crystal; space group; case; functional; remark; CBM effective mass [mₑ]
CsGeFI2; P4/mmm; -; PBEsol; -; 0.11
tetragonal ordered PbZr0.5Ti0.5O3; I4mm; -; PBEsol; doubtful; 0.82
Pb5SSeTe3; I4mm; -; PBE; -; 0.22
monoclinic Ga2Al2SnO8; C2/m; +2% biaxial strain in (100), no Poisson relaxation; r²SCAN; -; 0.32
monoclinic Sc5In2N7; C2/m; -; PBE; -; 0.41
trigonal ScInGaN3; P3m1; -; PBE; -; 0.15
NaHZnSiO4; P212121; +1.5% biaxial strain in the (100) plane; PBE+D3(BJ); -; 0.44
AlNbO4; Pbcn; +2.4% biaxial strain in the (001) plane; r2SCAN+D3(BJ)-ATM; -; 1.12